DFT results

r2SCAN run on tetragonal Hf6BiTe (P4/mmm) (remark: the magnetic order is undecided) finished: magnetic moment per atom = 0.04 μ_B/atom
r2SCAN run on hexagonal Mn7Ge4 (P6_3/mmc) (remark: the magnetic order is undecided) finished: magnetic moment per atom = 0.81 μ_B/atom
r2SCAN+rVV10 run on monoclinic Mg3Mn(BF4)8 (C2/m) (remark: the magnetic order is undecided) finished: magnetic moment per atom = 0.11 μ_B/atom
r2SCAN run on rhombohedral Cu4Hf3O8 (R-3m) finished: magnetic moment per atom = 0.00 μ_B/atom
r2SCAN run on ZrOS (P213) finished: magnetic moment per atom = 0.00 μ_B/atom
r2SCAN+rVV10 run on trigonal K6Na6C28H9 (P3) finished: magnetic moment per atom = 0.00 μ_B/atom
r2SCAN+rVV10 run on LaAc4Mg2AlSi2N10 (P21/m) finished: magnetic moment per atom = 0.00 μ_B/atom
r2SCAN+rVV10 run on orthorhombic Ga2Al3Sb5 (Imm2) finished: magnetic moment per atom = 0.00 μ_B/atom
r2SCAN+rVV10 run on tetragonal silver tetrabromoaluminate (I-4) finished: magnetic moment per atom = 0.00 μ_B/atom
r2SCAN+rVV10 run on rhombohedral Ti2Cd2B3 (R-3m) finished: magnetic moment per atom = 0.00 μ_B/atom
r2SCAN+U run on rhombohedral Al3VO6 (R-3) finished: magnetic moment per atom = 0.00 μ_B/atom
r2SCAN run on cubic BaB6O10 (P2_13) finished: magnetic moment per atom = 0.00 μ_B/atom